HSE06@PBE gives the (010) surface of GaAlN2 (space group Cm) (6.3 Å film) a conduction band minimum below the vacuum level of 3.30 eV.
DFT-PBEsol predicts that the (010) WMo surface (space group Cmmm) (4.4 Å thick film) has a workfunction of 4.55 eV.
MACE-MPA-0 (machine-learned potential) gives TaNbAsP (space group Imm2) (remark: without LO-TO splitting) a highest Γ-point phonon frequency of 320 cm^-1.
DFT-PBE predicts that MnP-type PdSi (space group Pnma) (remark: doubtful: it includes the strain energy of another functional's geometry) has a formation energy per atom of -0.51 eV/atom. Experiment gives it a formation enthalpy of -57.7 kJ/mol (298 K).
DFT-PBE predicts that the (010) baddeleyite TiO2 surface (7.3 Å thick film) (remark: doubtful: it includes the strain energy of another functional's geometry) has a γ_surf of 1.63 J m⁻². Experimentally, TiO2 (rutile, P42/mnm) has a mean surface energy of 2.2 J/m² (surface enthalpy).
DFT-PBEsol gives the (001) Fe surface (space group Fm-3m) (20.5 Å thick film) (remark: doubtful) an average nearest-neighbor distance ⟨dNN⟩ of 2.380 Å, an extent of the slab's atomic coordinates along the surface normal of 18.66 Å and a smallest interatomic separation of 2.342 Å.
DFT-PBEsol predicts that Au_{Cu} (next to 2 Al, 6 Cu and 4 Ni) in NiCu2Al (space group P2/m) (+3.6% biaxial strain in the (010) plane (indexed on the ordered cell), 25% Au doping) has a lattice parameter along the a axis of 4.321 Å, a b lattice parameter of 2.716 Å, a lattice constant c of 4.450 Å, a mean distance between the dopant and its 12 nearest neighbours of 2.620 Å and a relative variation of the volume per atom of 4.150 %.
DFT-PBEsol predicts that the (110) surface of rock-salt LuS (space group Fm-3m) (5.6 Å film) (remark: doubtful) has a density of states within about 0.2 eV of the Fermi energy of 0.668 states/eV per atom.
DFT-HSE06 predicts that GeSi2 (space group C2/m) has a calculated max. energy gap near EF of 1.202 eV and a calculated HOMO-LUMO gap of 1.202 eV.
PBE+D3(BJ) gives Bi_{Te} (site 3 of 4) in WMoTe4 (space group P21/m) (1 out of 16) a density of states within about 0.4 eV of the Fermi energy of 0.366 states/eV per atom.
MS2 gives TaSiC2 (space group P63mc) a density of states within about 0.4 eV of the Fermi energy of 0.347 states/eV per atom.
DFT-PBEsol gives HfScB4 (space group Immm) a D_calc of 7.556 g/cm^3, an average nearest-neighbor distance ⟨dNN⟩ of 2.036 Å, a lattice parameter along the a axis of 3.126 Å, a b lattice parameter of 5.417 Å, a lattice constant c of 6.922 Å and an average distance between Hf and its 12 nearest neighbours of 2.502 Å.
PBE+U predicts that ZrTi3S5O3 (space group Amm2) (remark: doubtful: the cell and its end members may not have kept one structure) has an enthalpy of mixing ΔH_mix from the Cmmm end members ZrTi3O8 and ZrTi3S8 of 123.9 meV atom⁻¹.
DFT-PBEsol gives the (010) Ta3CN2 surface (space group Amm2) (9.0 Å thick film) a density of states within about 0.2 eV of the Fermi energy of 0.512 states/eV per atom.
DFT-r2SCAN gives a neutral Ge-on-Si antisite (site 2 of 10) in Ge2Si5 (space group Cm) (42-atom cell, Ge-rich) (remark: doubtful: it includes the strain energy of another functional's geometry) a formation energy E_f of 0.02 eV.
DFT (LDA) gives the (11-20) MgSnN2 surface (space group R3m) (6.7 Å thick film) a γ_surf of 1.59 J m⁻².